Simulation summary

Calculations on a surface O atom (bonded to Ga and In; accepting an H bond from N; 1.2 Å below the adsorbate-free surface's top heavy atom) beside reacted Sn(NMe2)4 (turned into C8H25N4Sn (with H from the slab, on Ga and O)) on amorphous InGaZnO4 with 6.9 OH per nm² (coverage 0.86 per nm²) with r2SCAN+rVV10 (remark: one small patch, and a learned potential made the glass; the surface is metastable, as it has a lower form; other products may be lower) yield a bond length d(O-Ga) of 1.81 Å, a bond length d(O-In) of 2.06 Å and a H-to-acceptor distance in the hydrogen bond received from nitrogen of 1.58 Å.